With LAK on r2SCAN geometries, we obtain for a Zn atom (bonded to 4 O; 2.95 Å from the defect) at an O vacancy with one H 2.9 Å away (charge -1; as H on metal; the missing O was bonded to 4 Zn; the metals nearest to the vacant site are Zn at 1.5 Å, Zn at 1.6 Å, Zn at 1.8 Å, Zn at 2.3 Å and Zn at 3.2 Å) in a-In-Zn-O (cation ratio In:Zn = 1:2) (remark: such values missed their lab check; a learned potential made the glass; it may ionize in a larger cell; metals trap two of the electrons, and in HSE06 such forms are almost never as stable as charge +1) a quadrupole coupling C_Q of ⁶⁷Zn of 13.8 MHz.
Calculations on the gas-phase reaction Ti(N(CH3)2)4 + Si(NH2)4 → Ti(N(CH3)2)3(NH2) + Si(NH2)3(N(CH3)2) (second reactant: a molecular model of an amino group; surface modeled: silicon nitride) with ωB97X-D3(BJ) yield a Ti-N distance (reacting bond in the first reactant) of 1.90 Å, a Ti-N Mayer bond order (reacting bond in the first reactant) of 0.96, a Hirshfeld charge on the Ti in the first reactant of 0.51 e, a Si-N distance (reacting bond in the second reactant) of 1.72 Å, a Si-N Mayer bond order (reacting bond in the second reactant) of 1.18 and a Hirshfeld charge on the Si in the second reactant of 0.46 e.
Calculations on an O atom (bonded to 2 Ga and 2 Zn; 3.19 Å from the defect) at interstitial H (charge +1; as a hydroxyl; nearest metals Zn at 2.4 Å, Zn at 2.5 Å, Zn at 2.6 Å, Zn at 3.2 Å and Zn at 3.2 Å) in a-Ga-Zn-O (cation ratio Ga:Zn = 1:2) with LAK on r2SCAN geometries (remark: such values missed their lab check; a learned potential made the glass) yield a quadrupole coupling C_Q of ¹⁷O of 3.68 MHz.
With G0W0@ωB97X-D3(BJ)//ωB97X-D3(BJ), we obtain for gaseous W(OH) (name: hydroxotungsten) (remark: not checked against measurements; a ground state's spin is unsure) a binding energy of occupied level 7 (counted from the highest, with levels of like energy grouped) of 17.6 eV and a binding energy of occupied level 8 (counted from the highest, with levels of like energy grouped) of 31.0 eV.
Calculations on the reaction Ta(N(CH3)2)5(NH3)* → Ta(N(CH3)2)4(NH3)* + N(CH3)2* on N-terminated ε-TaN(10-11) with rev-vdW-DF2 (remark: this method puts whole depositions too far uphill) yield a reaction energy (each species adsorbed separately) of -2.98 eV.
Calculations on the dissociation of adsorbed C2 into 2 C adatoms on Rh(100) with RPBE//rev-vdW-DF2 yield an activation barrier from the adsorbed reactant of 0.85 eV.
With PBEsol ΔSCF on r2SCAN+rVV10 geometries, we obtain for a surface O atom (bonded to H and Hf, and to Ga of the adsorbate; 0.1 Å above the adsorbate-free surface's top heavy atom) beside the adsorbed product of the step O-GaEt2* + H2O → O-GaEt(OH)* + C2H6 (earlier: GaEt3 binds at O-H and loses Et as C2H6) on surface-hydroxylated m-HfO2(-111) (2.3 OH_t and 2.3 OH_br per nm²) (coverage 0.76 per nm²) (remark: its lab check passed, but had no case like this; the product may have lower forms) a core-level O 1s binding energy (from the vacuum level of the adsorbate-free surface, calibrated to one measured line) of 537.33 eV and a core-level O 1s binding-energy shift (relative to the substrate's own line) of 1.98 eV.
With HSE, we obtain for interstitial H near the interface of amorphous Al2O3 on amorphous Si3N4 (2.4 Å into the amorphous Si3N4 from interface 2, bonded to 1 N at charge +1, bonded to 1 Si at charge -1) (remark: one site in one model) a net spin moment (charge state 0) of 1 μB, a length of the H atom's shortest bond, to Si (charge state 0) of 1.466 Å, an intrinsic atomic orbital (IAO) charge of the H atom (charge state 0) of -0.16 e and a largest Hirshfeld spin of one atom, on N (charge state 0) of 0.68 μB.
With DD-PBE0 on HSE06 geometries, we obtain for Re on Zn's site in wurtzite ZnO [P63mc] (charge +2, spin 3/2, about Cs symmetry, nucleus: Zn with 4 O at 1.96 to 2.07 Å, 3.47 Å from the atom with the most spin, mean of 2 alike) (remark: the isotropic part lacks core polarization) an isotropic ⁶⁷Zn hyperfine coupling a of 3.67 MHz and an axial ⁶⁷Zn hyperfine coupling b (A∥ = a + 2b) of 0.26 MHz.
Calculations on the reactant complex of the gas-phase ligand exchange Rh(EtCp)(cod) + AlCl3 → Rh(cod)Cl + Al(EtCp)Cl2 (singlet; cod: 1,5-cyclooctadiene) with ωB97X-D3(BJ) yield an entropy at 298 K and 1 bar relative to the separated reactants of -174.4 J/(mol K) and a total Hirshfeld charge on the first reactant's atoms of 0.39 e.
With HSE, we obtain for Ru on Ti's site in rutile TiO2 [P42/mnm] (charge -1, spin 1/2, about D2h symmetry, nucleus: O with 2 Ti at 1.93 to 1.94 Å and 1 Ru at 2.00 Å, 2.0 Å from the atom with the most spin, mean of 2 alike) an isotropic ¹⁷O hyperfine coupling a of 2.02 MHz, an axial ¹⁷O hyperfine coupling b (A∥ = a + 2b) of -5.97 MHz, a quadrupole coupling eQVzz/h of ¹⁷O of -3.07 MHz, a field-gradient asymmetry η of 0.30, a net spin on the atom (in its Voronoi cell) of 0.040 electrons and a net p spin on the atom (in its PAW sphere) of 0.021 electrons.
With DD-r2SCAN, we obtain for the Fe(Si) defect in sinoite (disilicon dinitride oxide) (net spin 3 μB at charge +1 and 4 μB at charge 0) (remark: the spin is unsure; such values missed their lab check) a vertical emission energy if radiative (electron capture at charge +1) of 6.01 eV, a vertical photoionization energy (electron release from charge 0) of 7.87 eV, a vertical emission energy if radiative (hole capture at charge 0) of 0.18 eV and a vertical photoionization energy (hole release from charge +1) of 2.03 eV.